Simulation summary

| Formula | Space group | Functional | Calculated min. direct gap minus Eg (TASK mGGA) [eV] |
|---|---|---|---|
| GeSe | P6₃mc, no. 186 | TASK | 0.93 |
| ZnMg₂P₂ | P3m1, no. 156 | TASK | 0.48 |